Calculated properties

## B3 AlP, K in an interstitial position
r2SCAN with HSE06 band edges + a hydrogenic model with r2SCAN's band mass results
remark: a lower state may be missing
(+1/0) CTL above the VBM: 2.23 eV
(+1/0) CTL below the CBM: 0.05 eV

## cristobalite-like GeSe2 (I-42d), N in an interstitial position
G0W0 from r2SCAN + r2SCAN+rVV10 relaxation energies results
remark: a lower state may be missing; not converged with the cell's size; not checked against measurements
(+1/0) CTL above the VBM: 1.00 eV
(0/−1) CTL above the VBM: 1.56 eV

## BN (F-43m), vacancy of B, net spin 3 μB at charge 0 and 2 μB at charge -1
HSE results
(0/−1) CTL above the VBM: 2.24 eV
(0/−1) CTL below the CBM: 3.55 eV

## inverse spinel Zn2SnO4 (P4122), Co on the Sn site
G0W0 from r2SCAN + r2SCAN relaxation energies results
remark: less sure for a partly filled d or f shell; the host's gap may be too narrow; not converged with the cell's size; not checked against measurements
(0/−1) CTL above the VBM: 2.17 eV

## C (Fd-3m), O-vacancy complex, net spin 3 μB at charge -1 and 2 μB at charge -2
r²SCAN results
remark: the spin is unsure; this method missed its lab check
(−1/−2) CTL above the VBM: 4.33 eV
(−1/−2) CTL below the CBM: 0.03 eV

## hexagonal La2O3 (P-3m1), F on O's site next to Sr on La's site, in its lowest form at each charge
r²SCAN results
remark: the pair may not be bound; its two charges lie on unlike sites or axes; one charge would lose its carrier to a band; not checked against measurements
(0/−2) CTL above the VBM: 4.33 eV
pressure coefficient of the (0/-2) charge transition level with respect to the valence band edge: 8 meV/GPa
∂(E_CBM − ε(0/-2))/∂P: -7 meV/GPa

## orthorhombic Sb2Se3, N in an interstitial position
DD-RSH-CAM results
remark: a lower state may be missing; this method missed its lab check
(+3/+1) CTL above the VBM: 0.34 eV
(+3/+1) CTL below the CBM: 1.04 eV
(+1/−1) CTL above the VBM: 0.39 eV
(+1/−1) CTL below the CBM: 0.99 eV
(−1/−3) CTL above the VBM: 1.04 eV
(−1/−3) CTL below the CBM: 0.33 eV

## 2H-MoTe2 (P63/mmc), Rh on the Mo site
r2SCAN+rVV10 with HSE06 band edges results
remark: less sure for a partly filled d or f shell
(+1/0) CTL above the VBM: 0.51 eV
(+1/0) CTL below the CBM: 0.68 eV
(0/−1) CTL above the VBM: 0.93 eV
(0/−1) CTL below the CBM: 0.26 eV

## 4H-SiC, defect pair of vanadium on the Si site and Al on the Si site, in its lowest form at each charge
HSE results
remark: not checked against measurements
(0/−1) CTL above the VBM: 1.55 eV
pressure coefficient of the (0/-1) charge transition level with respect to the valence band edge: 14 meV/GPa
∂(E_CBM − ε(0/-1))/∂P: -11 meV/GPa

## monoclinic HfO2 (P21/c), Ca on Hf's site next to interstitial H, net spin 0 μB at charge +1 and 1 μB at charge 0, in a metastable form at charge 0
HSE results
remark: one charge is never the lowest (negative U)
(+1/0) CTL above the VBM: 1.19 eV
(+1/0) CTL below the CBM: 4.53 eV

## Ni_ad on free-standing ML GaTe
r2SCAN+rVV10 results
remark: the same atoms are lower as another defect; such values missed their lab check
(+1/0) CTL above the VBM: 0.12 eV
(+1/0) CTL below the CBM: 1.73 eV
absolute (+1/0) transition level (vacuum level = 0): -5.42 eV
(0/−1) CTL above the VBM: 2.01 eV
(0/−1) CTL below the CBM: -0.17 eV
absolute (0/-1) transition level (vacuum level = 0): -3.52 eV

## MgZnSe2 (P-4m2), Cu in an interstitial position, an ordered alloy
DD-RSH-CAM results
remark: a lower state may be missing; not converged with the cell's size; less sure for a partly filled d or f shell; a charge may not be stable; this method missed its lab check
(+2/+1) CTL above the VBM: 0.14 eV
(+2/+1) CTL below the CBM: 3.61 eV

## YAl3N4 (Cm), Br on the N site, an ordered alloy, on the 2a site with 4 Al neighbours at a mean 2.02 Å
HSE results
remark: a lower state may be missing; the host's gap may be too narrow; not converged with the cell's size
(+2/0) CTL above the VBM: 3.48 eV
(+2/0) CTL below the CBM: 0.25 eV

## tetragonal perovskite BaTiO3, Se on the O site, on the 1b site with 2 Ti neighbours at a mean 2.05 Å
r2SCAN with HSE06 band edges results
remark: the perfect host is probably unstable at 0 K; the host's gap is unsure
(+4/+2) CTL above the VBM: 1.15 eV
(+4/+2) CTL below the CBM: 2.15 eV
(+2/0) CTL above the VBM: 1.37 eV
(+2/0) CTL below the CBM: 1.93 eV

## rhombohedral YOF (R-3m), C on the Y site
r2SCAN with HSE06 band edges results
remark: an unsure finite-size correction; the carriers may be the host's own; a charge may not be stable; the host's gap may be too narrow; this method missed its lab check
(−4/−5) CTL above the VBM: 6.27 eV
(−4/−5) CTL below the CBM: 0.37 eV

## cubic GaP, defect pair of H in an interstitial position and Cd on the Ga site, in its lowest form at each charge
HSE results
remark: the pair may not be bound; not checked against measurements
(0/−2) CTL above the VBM: 1.97 eV
pressure coefficient of the (0/-2) charge transition level with respect to the valence band edge: -17 meV/GPa
∂(E_CBM − ε(0/-2))/∂P: -3 meV/GPa

## β-Si3N4 (P63/m), defect pair of H in an interstitial position and C on the N site, on the N site with 3 Si neighbours at a mean 1.73 Å, net spin 0 μB at charge +2 and 1 μB at charge +1, in a metastable form at charge +1
r²SCAN results
remark: one charge is never the lowest (negative U); the pair isn't bound at some charges; one charge would lose its carrier to a band; this method missed its lab check
(+2/+1) CTL above the VBM: -0.39 eV
(+2/+1) CTL below the CBM: 5.38 eV

## diamond cubic Si (Fd-3m), Au on Si's site next to interstitial Si, net spin 1 μB at charge 0 and 0 μB at charge -1, in a metastable form at charge 0
DD-r2SCAN results
remark: it has rearranged away from the named sites; one charge is never the lowest (negative U)
(0/−1) CTL above the VBM: 0.60 eV
(0/−1) CTL below the CBM: 0.55 eV

## alpha-quartz SiO2 (P3221), defect pair of Mg on the Si site and B on the Si site, in its lowest form at each charge
DD-r2SCAN results
remark: not checked against measurements
(0/−1) CTL above the VBM: 5.00 eV
pressure coefficient of the (0/-1) charge transition level with respect to the valence band edge: 115 meV/GPa
∂(E_CBM − ε(0/-1))/∂P: 14 meV/GPa

## sphalerite ZnSe, Pt on the Zn site
r2SCAN with HSE06 band edges results
remark: spin-orbit coupling matters here, and is left out; less sure for a partly filled d or f shell; a charge may not be stable; the host's gap may be too narrow
(−1/−2) CTL above the VBM: 2.18 eV
(−1/−2) CTL below the CBM: 0.24 eV

## Sb on Se's site in free-standing monolayer 1T-SnSe2
dielectric-dependent range-separated hybrid r2SCAN results
remark: the defect holds the carrier little better than the perfect sheet does; the same atoms are lower as another defect; such values missed their lab check
(+2/+1) CTL above the VBM: 0.04 eV
(+2/+1) CTL below the CBM: 2.32 eV
absolute (+2/+1) transition level (vacuum level = 0): -7.01 eV

## nickel substituting for molybdenum next to one hydrogen adatom in free-standing monolayer 2H-MoS2
rev-vdW-DF2 results
remark: such values missed their lab check
(+1/0) CTL above the VBM: 0.26 eV
(+1/0) CTL below the CBM: 1.47 eV
absolute (+1/0) transition level (vacuum level = 0): -5.90 eV
(0/−1) CTL above the VBM: 1.18 eV
(0/−1) CTL below the CBM: 0.55 eV
absolute (0/-1) transition level (vacuum level = 0): -4.98 eV

## MgZnO2 (Pmc21), Ru in an interstitial position, an ordered alloy
r2SCAN with HSE06 band edges results
remark: a lower state may be missing; less sure for a partly filled d or f shell; an unsure finite-size correction; a charge may not be stable; the host's gap may be too narrow
(+2/+1) CTL above the VBM: 2.91 eV
(+2/+1) CTL below the CBM: 0.96 eV

## monoclinic ZrO2 (P21/c), C in an interstitial position
HSE results
remark: a lower state may be missing; the host's gap may be too narrow; this method missed its lab check
(+2/−2) CTL above the VBM: 3.63 eV
(+2/−2) CTL below the CBM: 1.66 eV

## rhombohedral perovskite LaAlO3, defect pair of N on the O site and Ca on the La site, in its lowest form at each charge
DD-r2SCAN results
remark: not checked against measurements
(+3/+2) CTL above the VBM: 1.76 eV

## bixbyite In2O3, defect pair of W on the In site and C on the O site, in its lowest form at each charge
DD-r2SCAN results
remark: not checked against measurements
(+3/+1) CTL above the VBM: 2.18 eV
pressure coefficient of the (+3/+1) charge transition level with respect to the valence band edge: -16 meV/GPa
∂(E_CBM − ε(+3/+1))/∂P: 51 meV/GPa

## ZB InP, Rh on the In site, net spin 0 μB at charge +2 and 1 μB at charge +1
HSE results
(+2/+1) CTL above the VBM: 0.14 eV
(+2/+1) CTL below the CBM: 1.21 eV

## cubic Y2O3 (Ia-3), Hf on Y's site next to interstitial H, in its lowest form at each charge
HSE results
remark: the pair may not be bound; its two charges lie on unlike sites or axes; not checked against measurements
(+2/0) CTL above the VBM: 3.17 eV
pressure coefficient of the (+2/0) charge transition level with respect to the valence band edge: -6 meV/GPa
∂(E_CBM − ε(+2/0))/∂P: 34 meV/GPa

## wurtzite GaN, defect pair of Be in an interstitial position and B on the Ga site, in its lowest form at each charge
DD-r2SCAN results
remark: not checked against measurements
(+2/0) CTL above the VBM: 3.16 eV
pressure coefficient of the (+2/0) charge transition level with respect to the valence band edge: 16 meV/GPa
∂(E_CBM − ε(+2/0))/∂P: 21 meV/GPa

## GaAl3P4 (P-43m), B in an interstitial position, an ordered alloy
DD-RSH-CAM results
remark: a lower state may be missing; this method missed its lab check
(+3/+1) CTL above the VBM: 0.55 eV
(+3/+1) CTL below the CBM: 1.91 eV

## YAG (Y3Al5O12) (Ia-3d), P on the Y site
HSE results
remark: the host's gap may be too narrow
(0/−2) CTL above the VBM: 5.02 eV
(0/−2) CTL below the CBM: 1.26 eV

## HfSiO4 (I41/amd), B on Si's site next to Y on Hf's site, in its lowest form at each charge
DD-r2SCAN results
remark: not checked against measurements
(0/−1) CTL above the VBM: 2.10 eV
pressure coefficient of the (0/-1) charge transition level with respect to the valence band edge: -16 meV/GPa
∂(E_CBM − ε(0/-1))/∂P: 40 meV/GPa